Relaxed structures from a DFT study of interstitial B at the Si core of the basal 90° Shockley partial in SiC (P63mc)

They can include metastable forms and reference structures, such as a clean host or a free molecule. Learned potentials proposed many of the starting structures, and made any amorphous part.

The defect in the dipole's cell (BC448Si448, net moment 1 μB), relaxed in r2SCAN:
897
Lattice="19.5304 -20.1947 -1.4829 17.7455 20.1947 1.5496 0 0 12.3107" pbc="T T T"
C 7.014 -2.979 -0.083
Si 5.336 -2.253 -0.101
C 19.102 -17.971 -0.023
Si 20.9 -17.346 -0.028
C 20.983 -15.451 -0.006
C 15.684 -15.43 -0.001
Si 17.459 -14.804 0.001
Si 22.776 -14.827 -0.001
C 17.498 -12.91 0.018
C 22.815 -12.921 0.023
Si 15.735 -12.28 0.021
Si 21.043 -12.286 0.023
Si 26.389 -12.317 0.044
C 10.43 -10.417 0.027
C 15.737 -10.399 0.037
C 21.055 -10.389 0.04
C 26.401 -10.4 0.048
Si 13.965 -9.78 0.036
Si 19.276 -9.758 0.041
Si 24.622 -9.748 0.046
C 8.65 -7.951 0.006
C 29.984 -7.845 0.043
Si 10.423 -7.357 0.039
C 31.826 -5.327 0.028
Si 6.938 -4.852 -0.032
Si 28.189 -4.592 0.038
C 33.744 -2.814 0.002
C 28.176 -2.61 0.015
Si 31.975 -2.158 -0.006
C 13.944 -7.901 0.052
C 19.256 -7.861 0.058
C 24.621 -7.831 0.058
Si 15.7 -7.259 0.06
Si 21.029 -7.226 0.061
Si 26.406 -7.184 0.06
C 10.415 -5.508 0.062
C 15.648 -5.375 0.082
C 20.977 -5.332 0.079
C 26.392 -5.261 0.068
Si 12.142 -4.82 0.083
Si 17.396 -4.726 0.084
Si 22.749 -4.685 0.084
C 12.085 -2.935 0.13
C 17.278 -2.834 0.104
C 22.636 -2.787 0.112
Si 15.48 -2.218 0.118
Si 20.794 -2.18 0.103
Si 26.221 -2.085 0.105
C 15.246 -0.334 0.144
C 20.541 -0.298 0.105
Si 18.745 0.326 0.109
Si 23.95 0.38 0.134
Si 10.322 -2.408 0.155
C 25.713 -0.242 0.18
Si 13.421 0.278 0.193
C 9.896 -0.575 0.451
C 8.309 -0.559 1.101
C 4.441 -2.875 1.45
Si 7.892 -2.392 1.442
C 2.934 -0.318 1.418
C 29.539 -0.201 1.427
Si 4.76 0.293 1.369
C 4.938 2.183 1.433
Si 6.777 2.767 1.439
Si 18.244 -17.335 1.518
C 23.656 -15.471 1.533
C 18.328 -15.442 1.535
Si 14.827 -14.786 1.542
Si 20.11 -14.812 1.537
Si 7.769 -7.349 1.539
C 7.782 -5.494 1.522
C 31.022 -2.773 1.537
Si 2.717 -2.213 1.455
Si 34.676 -2.188 1.537
Si 29.23 -2.094 1.529
C 34.879 -0.294 1.51
Si 36.684 0.332 1.514
Si 31.374 0.378 1.484
C 31.571 2.266 1.528
Si 33.351 2.875 1.533
Si 28.17 3.005 1.541
C 6.819 4.675 1.494
C 12.21 9.77 1.549
Si 10.435 10.426 1.539
C 15.804 12.308 1.532
C 21.102 12.286 1.535
Si 17.588 12.932 1.529
Si 22.874 12.889 1.536
Si 12.25 12.965 1.527
C 17.65 14.824 1.51
C 22.912 14.765 1.513
Si 14.108 15.481 1.507
Si 19.44 15.453 1.504
C 19.56 17.35 1.474
Si 17.816 17.995 1.479
C 14.854 -12.901 1.557
C 20.152 -12.912 1.557
C 25.488 -12.947 1.576
Si 13.091 -12.273 1.558
Si 18.384 -12.283 1.559
Si 23.713 -12.295 1.567
C 13.089 -10.407 1.571
C 18.391 -10.393 1.576
C 23.728 -10.389 1.581
Si 11.315 -9.807 1.569
Si 16.616 -9.765 1.578
Si 21.946 -9.752 1.582
Si 27.294 -9.755 1.59
C 11.305 -7.946 1.578
C 16.592 -7.874 1.596
C 21.935 -7.846 1.597
C 27.304 -7.83 1.594
Si 13.057 -7.299 1.593
Si 18.357 -7.24 1.6
Si 23.715 -7.206 1.6
Si 29.095 -7.201 1.578
C 13.022 -5.425 1.618
C 18.3 -5.352 1.619
C 23.68 -5.303 1.617
C 29.12 -5.287 1.558
Si 9.545 -4.918 1.602
Si 14.755 -4.752 1.626
Si 20.06 -4.709 1.621
Si 30.941 -4.678 1.564
Si 25.467 -4.649 1.62
C 19.935 -2.815 1.639
Si 18.123 -2.198 1.644
Si 21.36 0.347 1.646
C 10.506 2.083 1.647
C 15.927 2.203 1.642
C 21.219 2.242 1.624
C 26.424 2.434 1.595
Si 12.299 2.768 1.644
Si 17.687 2.841 1.629
Si 22.946 2.916 1.616
C 12.234 4.67 1.601
C 17.607 4.729 1.604
C 22.903 4.789 1.593
C 28.178 4.857 1.558
Si 8.625 5.284 1.56
Si 14.017 5.33 1.599
Si 19.37 5.372 1.598
Si 24.655 5.438 1.593
Si 29.945 5.444 1.554
C 8.636 7.215 1.554
C 13.991 7.237 1.576
C 19.336 7.263 1.578
C 24.64 7.306 1.578
C 29.954 7.315 1.568
Si 12.204 7.859 1.568
Si 17.556 7.882 1.575
Si 22.865 7.901 1.576
Si 28.18 7.919 1.57
C 17.551 9.772 1.556
C 22.857 9.771 1.561
Si 15.778 10.406 1.551
Si 21.089 10.401 1.555
Si 26.399 10.381 1.567
C 9.559 -3.088 1.666
C 14.652 -2.86 1.655
C 25.398 -2.735 1.666
Si 12.868 -2.261 1.678
Si 23.501 -2.133 1.662
C 17.904 -0.313 1.655
C 23.139 -0.26 1.673
Si 16.094 0.31 1.673
Si 26.364 0.613 1.655
C 12.573 -0.379 1.76
Si 10.702 0.184 1.89
Si 7.492 0.206 2.748
C 5.621 -0.36 2.879
Si 20.902 -17.345 3.05
Si 6.938 -4.852 3.046
C 7.014 -2.979 2.994
Si 5.336 -2.253 2.977
C 32.236 -0.27 3.021
Si 2.075 0.321 2.966
Si 34.036 0.344 3.046
Si 28.833 0.479 3.017
C 7.683 2.104 2.969
C 2.241 2.213 2.988
Si 4.055 2.826 2.98
Si 5.929 5.331 3.035
C 14.983 14.838 3.05
C 20.293 14.809 3.047
Si 22.074 15.423 3.043
Si 16.785 15.465 3.045
C 16.902 17.362 3.022
C 19.105 -17.97 3.054
C 20.984 -15.451 3.072
C 15.691 -15.426 3.076
Si 17.464 -14.802 3.077
Si 22.776 -14.827 3.076
C 17.501 -12.908 3.095
C 22.816 -12.921 3.101
Si 15.737 -12.277 3.097
Si 21.043 -12.285 3.1
Si 26.389 -12.318 3.122
C 10.43 -10.416 3.104
C 15.738 -10.397 3.113
C 21.055 -10.388 3.117
C 26.402 -10.401 3.127
Si 13.965 -9.779 3.114
Si 19.276 -9.758 3.119
Si 24.623 -9.749 3.124
C 8.65 -7.95 3.084
C 13.944 -7.901 3.13
C 19.256 -7.86 3.135
C 24.623 -7.832 3.136
C 29.982 -7.842 3.128
Si 10.423 -7.357 3.116
Si 15.7 -7.258 3.137
Si 21.029 -7.226 3.139
Si 26.41 -7.19 3.137
C 10.415 -5.508 3.139
C 26.413 -5.271 3.146
C 31.826 -5.329 3.109
Si 28.251 -4.668 3.116
C 28.324 -2.783 3.093
C 33.749 -2.817 3.082
Si 31.982 -2.161 3.076
C 34.204 2.236 3.066
C 28.974 2.349 3.081
Si 9.541 2.691 3.138
Si 30.75 2.92 3.076
C 9.526 4.624 3.117
C 14.93 4.709 3.144
C 20.265 4.746 3.142
C 25.538 4.829 3.133
C 30.802 4.799 3.09
Si 11.318 5.293 3.131
Si 16.703 5.355 3.139
Si 22.018 5.397 3.138
Si 27.296 5.463 3.102
C 11.31 7.216 3.109
C 16.669 7.253 3.117
C 21.99 7.279 3.118
C 27.293 7.325 3.106
Si 9.531 7.86 3.093
Si 14.883 7.871 3.112
Si 20.215 7.89 3.115
Si 25.519 7.916 3.113
C 9.54 9.78 3.081
C 14.884 9.77 3.092
C 20.207 9.772 3.097
C 25.512 9.776 3.106
Si 13.107 10.41 3.086
Si 18.438 10.406 3.092
Si 23.739 10.389 3.098
C 13.133 12.321 3.07
C 18.46 12.301 3.072
C 23.742 12.262 3.08
Si 14.925 12.941 3.067
Si 20.237 12.92 3.07
C 15.648 -5.375 3.16
C 20.977 -5.332 3.155
Si 12.141 -4.82 3.161
Si 17.396 -4.726 3.162
Si 22.749 -4.684 3.159
C 12.085 -2.935 3.207
C 17.278 -2.833 3.182
C 22.626 -2.79 3.179
Si 10.321 -2.408 3.233
Si 15.48 -2.218 3.196
Si 20.792 -2.177 3.179
Si 26.461 -2.223 3.174
C 15.247 -0.334 3.223
C 20.543 -0.294 3.195
Si 18.745 0.327 3.193
Si 23.866 0.475 3.225
C 13.239 2.169 3.195
C 18.588 2.22 3.172
C 23.794 2.343 3.168
Si 15.011 2.818 3.178
Si 20.336 2.861 3.166
Si 25.547 2.959 3.169
B 27.018 -0.325 3.251
C 25.586 0.161 3.258
Si 13.421 0.278 3.271
C 9.895 -0.575 3.528
C 8.309 -0.559 4.178
Si 4.76 0.293 4.446
C 4.441 -2.874 4.528
Si 7.892 -2.392 4.52
Si 2.717 -2.213 4.533
C 2.933 -0.317 4.496
C 29.689 -0.215 4.518
C 4.937 2.184 4.51
Si 6.776 2.767 4.517
C 18.01 19.891 4.532
Si 18.249 -17.332 4.597
C 23.656 -15.471 4.611
C 18.33 -15.44 4.613
Si 14.838 -14.773 4.619
Si 20.112 -14.811 4.615
C 14.86 -12.891 4.635
C 20.153 -12.911 4.635
Si 13.093 -12.271 4.636
Si 18.385 -12.281 4.637
Si 23.714 -12.295 4.645
C 13.09 -10.405 4.649
Si 11.315 -9.807 4.646
Si 7.769 -7.349 4.616
C 7.782 -5.494 4.599
C 31.04 -2.782 4.636
Si 34.681 -2.189 4.617
Si 29.262 -2.087 4.616
C 34.887 -0.294 4.587
Si 36.688 0.332 4.591
Si 31.446 0.374 4.574
C 31.592 2.269 4.606
Si 33.363 2.88 4.609
Si 28.172 3.03 4.637
C 6.819 4.675 4.572
C 28.18 4.875 4.634
Si 8.625 5.284 4.638
Si 29.95 5.452 4.633
C 8.636 7.215 4.631
C 29.955 7.321 4.645
Si 12.204 7.859 4.646
Si 28.18 7.921 4.646
C 12.21 9.771 4.628
C 17.551 9.772 4.634
C 22.856 9.772 4.64
Si 10.434 10.427 4.62
Si 15.777 10.406 4.628
Si 21.089 10.401 4.633
Si 26.399 10.382 4.644
C 15.804 12.308 4.609
C 21.102 12.287 4.612
Si 17.587 12.932 4.607
Si 22.874 12.889 4.613
Si 12.249 12.963 4.607
C 17.65 14.824 4.587
C 22.912 14.765 4.59
Si 14.11 15.479 4.587
Si 19.44 15.453 4.581
C 19.56 17.35 4.551
Si 17.816 17.995 4.555
C 25.489 -12.947 4.654
C 18.391 -10.392 4.654
C 23.728 -10.389 4.659
Si 16.616 -9.764 4.656
Si 21.946 -9.751 4.659
Si 27.295 -9.754 4.67
C 11.305 -7.945 4.656
C 16.592 -7.874 4.673
C 21.936 -7.845 4.674
C 27.305 -7.829 4.676
Si 13.057 -7.298 4.671
Si 18.357 -7.24 4.677
Si 23.716 -7.205 4.677
Si 29.096 -7.199 4.676
C 13.022 -5.425 4.696
C 18.3 -5.352 4.696
C 23.682 -5.301 4.689
C 29.124 -5.284 4.675
Si 9.545 -4.918 4.679
Si 14.755 -4.752 4.703
Si 20.06 -4.709 4.698
Si 30.948 -4.681 4.653
Si 25.468 -4.64 4.687
C 9.559 -3.087 4.743
C 14.652 -2.86 4.733
C 19.936 -2.816 4.716
C 25.401 -2.721 4.689
Si 18.124 -2.198 4.722
Si 23.507 -2.131 4.699
C 17.905 -0.314 4.736
Si 21.371 0.346 4.745
C 10.506 2.083 4.725
C 15.927 2.203 4.721
C 21.223 2.241 4.713
C 26.438 2.411 4.719
Si 12.298 2.768 4.722
Si 17.688 2.841 4.709
Si 22.95 2.915 4.716
C 12.233 4.67 4.679
C 17.607 4.729 4.683
C 22.905 4.789 4.687
Si 14.016 5.33 4.677
Si 19.37 5.372 4.678
Si 24.656 5.438 4.671
C 13.991 7.237 4.654
C 19.336 7.263 4.657
C 24.64 7.307 4.655
Si 17.556 7.882 4.653
Si 22.865 7.901 4.655
Si 12.867 -2.261 4.756
C 12.572 -0.379 4.837
C 23.156 -0.262 4.761
Si 16.094 0.31 4.753
Si 10.702 0.184 4.968
Si 26.709 0.586 5
Si 7.491 0.206 5.826
C 5.62 -0.359 5.957
Si 2.075 0.321 6.045
Si 28.884 0.561 6.013
C 7.683 2.104 6.046
C 19.106 -17.969 6.134
Si 20.903 -17.345 6.128
Si 6.938 -4.852 6.123
C 7.013 -2.979 6.072
Si 5.336 -2.253 6.054
C 32.277 -0.271 6.111
Si 34.058 0.345 6.131
C 2.241 2.213 6.066
C 34.212 2.238 6.145
Si 4.055 2.826 6.058
Si 5.929 5.331 6.112
C 13.133 12.321 6.15
C 18.46 12.301 6.149
Si 14.925 12.941 6.146
Si 20.236 12.921 6.147
C 14.985 14.836 6.129
C 20.293 14.809 6.125
Si 22.074 15.424 6.12
Si 16.786 15.464 6.123
C 16.905 17.361 6.1
C 20.984 -15.45 6.15
C 15.693 -15.424 6.154
Si 17.465 -14.8 6.156
Si 22.776 -14.826 6.154
C 17.502 -12.907 6.173
C 22.816 -12.921 6.178
Si 15.739 -12.275 6.176
Si 21.043 -12.285 6.178
Si 26.389 -12.317 6.2
C 10.43 -10.415 6.183
C 15.739 -10.396 6.192
C 21.055 -10.388 6.194
C 26.401 -10.4 6.205
Si 13.965 -9.779 6.192
Si 19.276 -9.758 6.196
Si 24.623 -9.747 6.202
C 8.65 -7.95 6.161
C 13.944 -7.901 6.208
C 19.256 -7.86 6.213
C 24.622 -7.829 6.213
C 29.985 -7.844 6.214
Si 10.423 -7.357 6.194
Si 15.7 -7.259 6.215
Si 21.029 -7.226 6.216
Si 26.407 -7.179 6.213
C 10.415 -5.508 6.217
C 15.648 -5.375 6.237
C 20.978 -5.332 6.232
C 26.395 -5.255 6.223
C 31.83 -5.33 6.194
Si 12.142 -4.819 6.239
Si 17.396 -4.727 6.239
Si 22.75 -4.683 6.232
Si 28.197 -4.588 6.194
C 22.64 -2.787 6.245
C 33.758 -2.82 6.165
C 28.194 -2.608 6.168
Si 31.996 -2.158 6.159
C 23.855 2.275 6.241
C 29.035 2.419 6.155
Si 9.541 2.691 6.216
Si 20.338 2.86 6.247
Si 25.561 2.983 6.245
Si 30.784 2.953 6.151
C 9.525 4.624 6.195
C 14.93 4.71 6.222
C 20.265 4.746 6.222
C 25.539 4.842 6.211
C 30.821 4.825 6.166
Si 11.318 5.294 6.208
Si 16.703 5.355 6.217
Si 22.018 5.398 6.221
Si 27.298 5.471 6.179
C 11.31 7.216 6.187
C 16.669 7.253 6.195
C 21.99 7.28 6.199
C 27.293 7.33 6.184
Si 9.531 7.86 6.171
Si 14.883 7.871 6.19
Si 20.215 7.891 6.194
Si 25.518 7.917 6.191
C 9.54 9.781 6.161
C 14.884 9.77 6.17
C 20.206 9.773 6.175
C 25.511 9.776 6.184
Si 13.107 10.41 6.165
Si 18.438 10.406 6.169
Si 23.738 10.39 6.176
C 23.741 12.262 6.157
C 12.085 -2.935 6.285
C 17.277 -2.834 6.259
Si 10.321 -2.408 6.311
Si 15.48 -2.219 6.273
Si 20.798 -2.181 6.254
Si 26.243 -2.072 6.25
C 15.245 -0.334 6.3
C 20.55 -0.3 6.28
Si 13.42 0.278 6.349
Si 18.75 0.326 6.274
Si 24.023 0.38 6.291
C 13.238 2.169 6.273
C 18.59 2.219 6.252
Si 15.01 2.818 6.255
C 25.816 -0.229 6.382
C 9.895 -0.575 6.606
C 8.309 -0.559 7.256
C 29.673 -0.199 7.547
Si 4.76 0.293 7.524
C 4.441 -2.874 7.606
Si 7.892 -2.392 7.597
Si 2.717 -2.213 7.611
C 2.932 -0.317 7.575
Si 31.445 0.382 7.631
C 4.937 2.184 7.588
Si 6.776 2.767 7.595
C 6.819 4.675 7.65
C 19.56 17.35 7.63
Si 17.817 17.995 7.634
C 18.01 19.892 7.612
Si 18.247 -17.333 7.676
C 23.656 -15.471 7.689
C 18.33 -15.441 7.692
Si 14.833 -14.778 7.695
Si 20.111 -14.811 7.693
C 14.858 -12.895 7.712
C 20.153 -12.912 7.713
C 25.488 -12.947 7.732
Si 13.092 -12.273 7.714
Si 18.385 -12.282 7.715
Si 23.713 -12.294 7.723
C 13.089 -10.406 7.728
C 18.391 -10.393 7.732
C 23.728 -10.388 7.737
Si 11.315 -9.807 7.725
Si 16.616 -9.764 7.734
Si 21.945 -9.752 7.737
Si 27.294 -9.75 7.747
C 11.304 -7.945 7.734
Si 7.769 -7.349 7.694
Si 13.057 -7.299 7.749
Si 29.088 -7.178 7.745
C 7.782 -5.494 7.677
C 29.105 -5.243 7.736
Si 30.938 -4.667 7.726
C 31.017 -2.767 7.702
Si 34.683 -2.188 7.697
Si 29.229 -2.053 7.678
C 34.894 -0.293 7.675
Si 36.691 0.333 7.674
C 31.598 2.274 7.682
Si 33.368 2.882 7.688
Si 28.169 3.027 7.698
C 28.177 4.874 7.71
Si 8.625 5.285 7.716
Si 24.656 5.439 7.747
Si 29.949 5.453 7.707
C 8.636 7.216 7.71
C 13.991 7.237 7.732
C 19.335 7.263 7.735
C 24.639 7.307 7.733
C 29.954 7.322 7.723
Si 12.204 7.859 7.724
Si 17.555 7.882 7.731
Si 22.866 7.903 7.733
Si 28.18 7.923 7.725
C 12.21 9.771 7.706
C 17.551 9.772 7.711
C 22.857 9.773 7.717
Si 10.435 10.427 7.702
Si 15.777 10.406 7.706
Si 21.089 10.401 7.71
Si 26.399 10.383 7.722
C 15.804 12.307 7.688
C 21.102 12.287 7.69
Si 17.588 12.932 7.685
Si 22.874 12.89 7.691
Si 12.251 12.964 7.689
C 17.65 14.824 7.666
C 22.911 14.766 7.668
Si 14.113 15.478 7.668
Si 19.44 15.453 7.659
C 16.592 -7.874 7.751
C 21.933 -7.848 7.752
C 27.302 -7.821 7.751
Si 18.356 -7.241 7.755
Si 23.713 -7.206 7.754
C 13.022 -5.425 7.774
C 18.3 -5.354 7.773
C 23.673 -5.306 7.768
Si 9.545 -4.917 7.757
Si 14.755 -4.753 7.781
Si 20.06 -4.711 7.775
Si 25.455 -4.642 7.77
C 9.559 -3.087 7.821
C 14.652 -2.86 7.811
C 19.938 -2.819 7.791
C 25.362 -2.743 7.792
Si 12.867 -2.261 7.833
Si 18.125 -2.2 7.798
Si 23.494 -2.149 7.794
C 17.902 -0.316 7.812
C 23.21 -0.27 7.831
Si 16.093 0.309 7.829
Si 21.404 0.344 7.811
C 10.505 2.083 7.802
C 15.927 2.202 7.799
C 21.237 2.236 7.785
C 26.43 2.391 7.777
Si 12.298 2.768 7.799
Si 17.687 2.841 7.786
Si 22.976 2.884 7.781
C 12.233 4.67 7.757
C 17.606 4.729 7.76
C 22.913 4.769 7.757
Si 14.016 5.33 7.755
Si 19.369 5.371 7.755
C 12.572 -0.379 7.915
Si 10.701 0.184 8.045
Si 26.635 0.54 7.971
Si 7.492 0.206 8.904
C 5.621 -0.359 9.034
Si 28.837 0.543 9.012
C 7.014 -2.979 9.15
Si 5.336 -2.253 9.132
Si 2.075 0.322 9.124
C 7.683 2.104 9.124
C 2.241 2.213 9.145
Si 4.055 2.826 9.136
C 19.103 -17.97 9.213
Si 20.901 -17.345 9.207
C 20.983 -15.451 9.228
C 15.688 -15.427 9.231
Si 17.462 -14.802 9.233
Si 22.776 -14.827 9.232
C 8.65 -7.951 9.239
Si 6.938 -4.852 9.201
C 33.747 -2.816 9.239
C 28.178 -2.603 9.244
Si 31.979 -2.155 9.231
C 32.25 -0.267 9.186
Si 34.044 0.347 9.209
C 34.21 2.238 9.225
C 29.005 2.393 9.22
Si 30.768 2.94 9.223
C 30.811 4.814 9.242
Si 5.929 5.331 9.19
Si 9.53 7.861 9.249
C 9.538 9.782 9.239
C 14.884 9.77 9.248
Si 13.108 10.411 9.243
Si 18.438 10.406 9.247
C 13.134 12.321 9.229
C 18.461 12.301 9.227
C 23.742 12.263 9.235
Si 14.926 12.941 9.225
Si 20.237 12.921 9.225
C 14.987 14.836 9.209
C 20.293 14.809 9.203
Si 22.074 15.424 9.198
Si 16.787 15.464 9.202
C 16.907 17.361 9.18
C 17.5 -12.908 9.251
C 22.815 -12.921 9.256
Si 15.737 -12.278 9.254
Si 21.043 -12.285 9.256
Si 26.389 -12.316 9.278
C 10.43 -10.416 9.261
C 15.738 -10.397 9.27
C 21.055 -10.389 9.272
C 26.401 -10.398 9.282
Si 13.965 -9.78 9.27
Si 19.275 -9.759 9.275
Si 24.622 -9.747 9.279
C 13.944 -7.901 9.286
C 19.255 -7.862 9.291
C 24.62 -7.829 9.291
C 29.979 -7.832 9.284
Si 10.423 -7.357 9.272
Si 15.7 -7.259 9.293
Si 21.027 -7.228 9.294
Si 26.405 -7.179 9.292
C 10.415 -5.508 9.295
C 15.648 -5.375 9.315
C 20.974 -5.336 9.31
C 26.391 -5.257 9.301
C 31.823 -5.324 9.267
Si 12.142 -4.82 9.316
Si 17.396 -4.727 9.317
Si 22.743 -4.689 9.312
Si 28.189 -4.579 9.27
C 17.279 -2.835 9.337
C 22.623 -2.795 9.33
Si 20.792 -2.183 9.331
Si 26.228 -2.075 9.338
C 20.553 -0.301 9.34
Si 18.751 0.325 9.343
C 18.592 2.218 9.326
C 23.856 2.268 9.324
Si 9.541 2.691 9.293
Si 15.01 2.818 9.332
Si 20.343 2.858 9.318
Si 25.563 2.972 9.31
C 9.525 4.624 9.273
C 14.929 4.71 9.299
C 20.266 4.744 9.296
C 25.54 4.835 9.285
Si 11.317 5.294 9.286
Si 16.702 5.355 9.294
Si 22.021 5.39 9.29
Si 27.297 5.468 9.255
C 11.31 7.216 9.264
C 16.668 7.253 9.272
C 21.991 7.275 9.273
C 27.293 7.328 9.262
Si 14.883 7.871 9.268
Si 20.216 7.889 9.27
Si 25.518 7.918 9.268
C 20.207 9.772 9.252
C 25.512 9.777 9.261
Si 23.739 10.391 9.253
C 12.085 -2.935 9.363
Si 10.321 -2.408 9.388
Si 15.481 -2.219 9.351
C 15.244 -0.335 9.377
Si 13.42 0.277 9.426
Si 24.028 0.376 9.383
C 13.238 2.169 9.35
C 25.828 -0.218 9.471
C 9.895 -0.575 9.684
C 8.309 -0.559 10.334
C 29.604 -0.195 10.609
Si 4.76 0.293 10.602
C 4.441 -2.875 10.683
Si 7.892 -2.392 10.675
Si 2.718 -2.213 10.689
C 2.934 -0.318 10.653
Si 31.401 0.382 10.702
C 4.938 2.184 10.666
Si 6.776 2.767 10.672
C 6.819 4.675 10.727
C 17.651 14.824 10.744
C 22.912 14.765 10.746
Si 14.109 15.481 10.743
Si 19.441 15.453 10.737
C 19.561 17.35 10.708
Si 17.818 17.995 10.713
C 18.011 19.892 10.694
Si 18.241 -17.335 10.753
C 23.656 -15.471 10.767
C 18.326 -15.443 10.77
Si 14.829 -14.782 10.773
Si 20.109 -14.812 10.771
C 14.856 -12.898 10.79
C 20.151 -12.913 10.791
C 25.488 -12.947 10.809
Si 13.091 -12.275 10.792
Si 18.383 -12.283 10.793
Si 23.713 -12.295 10.8
C 13.089 -10.408 10.805
C 18.391 -10.394 10.81
C 23.727 -10.389 10.814
Si 11.315 -9.808 10.802
Si 16.616 -9.766 10.812
Si 21.945 -9.753 10.815
Si 27.294 -9.751 10.824
C 11.305 -7.946 10.811
C 16.592 -7.875 10.829
C 21.932 -7.848 10.83
C 27.302 -7.823 10.828
Si 7.769 -7.349 10.772
Si 13.057 -7.299 10.826
Si 18.356 -7.241 10.833
Si 23.711 -7.208 10.833
Si 29.087 -7.179 10.82
C 7.782 -5.494 10.755
C 23.671 -5.308 10.848
C 29.102 -5.243 10.809
Si 9.545 -4.918 10.835
Si 30.933 -4.666 10.801
Si 25.452 -4.648 10.848
C 31.005 -2.764 10.777
Si 34.677 -2.188 10.772
Si 29.212 -2.057 10.754
C 34.879 -0.293 10.753
Si 36.684 0.333 10.752
C 31.583 2.271 10.757
Si 33.358 2.879 10.764
Si 28.162 3.016 10.774
C 12.233 4.67 10.834
C 17.606 4.729 10.836
C 22.91 4.771 10.831
C 28.174 4.865 10.786
Si 8.625 5.284 10.793
Si 14.016 5.33 10.832
Si 19.369 5.371 10.83
Si 24.654 5.442 10.819
Si 29.946 5.447 10.785
C 8.635 7.215 10.787
C 13.99 7.238 10.809
C 19.335 7.263 10.811
C 24.639 7.309 10.808
C 29.953 7.317 10.8
Si 12.203 7.86 10.801
Si 17.555 7.882 10.808
Si 22.865 7.903 10.807
Si 28.179 7.92 10.803
C 12.208 9.773 10.783
C 17.551 9.772 10.789
C 22.857 9.773 10.794
Si 10.432 10.432 10.776
Si 15.778 10.406 10.784
Si 21.089 10.401 10.788
Si 26.399 10.381 10.8
C 15.806 12.307 10.766
C 21.102 12.287 10.768
Si 17.589 12.932 10.763
Si 22.874 12.89 10.769
Si 12.249 12.968 10.764
C 13.022 -5.425 10.851
C 18.3 -5.353 10.852
Si 14.755 -4.753 10.858
Si 20.06 -4.711 10.854
C 9.559 -3.088 10.899
C 14.652 -2.86 10.888
C 19.938 -2.818 10.872
C 25.352 -2.749 10.874
Si 12.867 -2.261 10.911
Si 18.125 -2.199 10.876
Si 23.482 -2.151 10.874
C 17.903 -0.315 10.884
C 23.169 -0.274 10.895
Si 16.094 0.309 10.904
Si 21.382 0.344 10.878
C 10.506 2.083 10.88
C 15.927 2.202 10.874
C 21.231 2.237 10.86
C 26.418 2.391 10.853
Si 12.298 2.768 10.877
Si 17.687 2.84 10.861
Si 22.968 2.888 10.854
C 12.572 -0.379 10.993
Si 10.702 0.184 11.123
Si 26.588 0.541 11.058
Si 7.492 0.206 11.982
C 5.621 -0.36 12.112
Si 28.786 0.535 12.117
Si 2.075 0.321 12.2
C 7.683 2.104 12.202
C 2.241 2.213 12.222
Si 4.055 2.826 12.214
C 32.21 -0.267 12.263
Si 34.022 0.346 12.286
C 34.198 2.236 12.302
C 28.999 2.383 12.297
Si 30.76 2.934 12.3
C 30.807 4.809 12.32
Si 5.929 5.331 12.268
Si 27.299 5.463 12.335
C 11.31 7.216 12.342
C 16.669 7.253 12.35
C 21.99 7.28 12.348
C 27.294 7.324 12.341
Si 9.53 7.86 12.326
Si 14.883 7.871 12.345
Si 20.215 7.891 12.347
Si 25.519 7.914 12.346
C 9.538 9.781 12.313
C 14.884 9.77 12.326
C 20.207 9.773 12.33
C 25.512 9.774 12.339
Si 13.108 10.411 12.319
Si 18.438 10.406 12.325
Si 23.739 10.389 12.331
C 13.134 12.322 12.303
C 18.461 12.301 12.305
C 23.742 12.262 12.313
Si 14.926 12.941 12.301
Si 20.237 12.921 12.303
C 14.985 14.838 12.284
C 20.294 14.809 12.281
Si 22.074 15.424 12.276
Si 16.785 15.465 12.278
C 16.903 17.363 12.256
C 13.238 2.169 12.428
C 18.587 2.219 12.402
C 23.842 2.278 12.403
Si 9.541 2.691 12.371
Si 15.011 2.818 12.41
Si 20.335 2.86 12.393
Si 25.547 2.999 12.371
C 9.525 4.624 12.35
C 14.93 4.71 12.376
C 20.265 4.746 12.372
C 25.534 4.848 12.359
Si 11.317 5.294 12.364
Si 16.703 5.355 12.371
Si 22.018 5.398 12.363
C 18.01 19.891 13.769
